r²SCAN+rVV10 run on Th2CF2 (space group P-3m1) finished: net spin moment = 0.00 Bohr magnetons per atom